rVV10 run on As1 Cd1 Ge2 Mg1 P3 [#1], [010] axis strained uniaxially by +4.5% finished: calculated min. direct gap = 0.797 eV
hybrid DFT (HSE06) run on C1 Cr1 Fe2 Sn1 [#123], [001] axis strained uniaxially by -3% (remark: doubtful) finished: lowest zone-centre optic mode frequency (negative when imaginary) = 140.3 cm⁻¹
DFT (r2SCAN) run on Cd1 Cl6 In2 Pb1 [#146] finished: E_form = -1.19 eV atom⁻¹
DFT (r2SCAN) run on Ba1 I6 K2 Sr1 [#146], -1% equibiaxial strain in (0001) finished: strain-induced change in total energy = 0.493 meV per atom, mean in-plane stress σ_∥ (positive = tensile) = -0.157 GPa
DFT-LDA run on Al2 Ga1 In1 O6 [#148] finished: calculated E_gap = 3.09 eV
rSCAN run on BaSr2Tl3Sn3H3 [R3] (remark: doubtful: it includes the strain energy of another functional's geometry) finished: E_form = -0.36 eV atom⁻¹
MACE-MPA-0 (machine-learned potential) run on L12 TiCo3 [#221], -1.5% equibiaxial strain in (001) (remark: without LO-TO splitting) finished: ω_max(Γ) = 288 cm⁻¹
SevenNet-0 (machine-learned potential) run on Cs2 F1 O3 Sb1 [#107] finished: elastic constant C44 = 11.08 GPa, ν_H = 0.186, polycrystalline longitudinal sound velocity = 3.037 km/s, transverse wave speed c_T in a polycrystalline solid = 1.885 km/s, Debye temperature Θ_D from the average sound velocity = 226.4 K